First-principles data

Q: What does optB88-vdW//rev-vdW-DF2 give for the elementary step BH3* → BH2* + H* on F-covered Ir(111) with 7.8 preadsorbed F atoms per nm² (simulation cell of 1.03 nm² in the surface plane) (remark: the same calculation in rev-vdW-DF2 missed its lab check on clean surfaces' barriers; no saddle was found on the path; the clean surface's value is doubtful)?
A: The energy of the proposed path's top less that on the clean surface, both relative to the gas is 0.18 eV.

Task: estimate the r2SCAN+rVV10//rev-vdW-DF2 result for the reaction Ni(CO)4* → Ni(CO)3* + CO* on Al/Ni-terminated NiAl(110) precovered with 2.1 C2H5 per nm² (simulation cell of 0.94 nm² in the surface plane) (remark: the same calculation in rev-vdW-DF2 missed its lab check on clean surfaces' barriers; no saddle was found on the path; it binds differently on the clean surface).
Answer: energy of the proposed path's top less that on the clean surface, both relative to the gas -1.64 eV

Q: What does r2SCAN+rVV10//rev-vdW-DF2 give for the reaction RhCp(CO)2* + H* → Rh(CO)2* + CpH* on Rh(111) precovered with 12.7 H per nm² (simulation cell of 1.57 nm² in the surface plane) (remark: the same calculation in rev-vdW-DF2 missed its lab check on clean surfaces' barriers; the barrier may be too high, as the path starts above the reactants' lowest state; the clean surface's value is doubtful; no saddle was found on the path; the slab's lower magnetic state isn't used; the clean surface's cell may differ in width)?
A: The energy of the proposed path's top less that on the clean surface, both relative to the gas is 2.96 eV.

Q: What does rev-vdW-DF2 give for the splitting of adsorbed AlI3 into adsorbed AlI2 and one iodine adatom on the Al-terminated (001) face of theta-phase CuAl2 precovered with copper at an areal density of 21.9 atoms/nm² (simulation cell of 1.46 nm² in the surface plane) (remark: this method missed its lab check on clean surfaces' barriers; the layer has a lower arrangement that the search missed; the surface itself rearranges; the layer rearranges into a lower form than its reference; the layer is metastable; no saddle was found on the path; a reactant or product has no intact minimum; the clean surface's value is doubtful; further bonds break past the saddle)?
A: The energy of the proposed path's top less that on the clean surface, both relative to the gas is -0.60 eV.

Task: estimate the r2SCAN+rVV10//rev-vdW-DF2 result for the reaction O2* → 2 O* on Al-terminated RuAl(100) precovered with 16.7 O per nm² (simulation cell of 1.07 nm² in the surface plane) (remark: the same calculation in rev-vdW-DF2 missed its lab check on clean surfaces' barriers; the layer has a lower arrangement that the search missed; the barrier may be too high, as the path starts above the reactants' lowest state; the surface itself rearranges; counts from the reactant's rearranged layer; the top may be too high, as its layer is in a higher form than the reactant's; no saddle was found on the path; the clean surface's value is doubtful).
Answer: energy of the proposed path's top less that on the clean surface, both relative to the gas 0.53 eV